First-principles data

According to RPBE at r²SCAN's lattice, F on O's site in InGaZnO4 (P2/m) (Ga and Zn ordered in rows, charge +1, Cs symmetry) has a F-Zn bond distance at the defect site of 2.131 Å.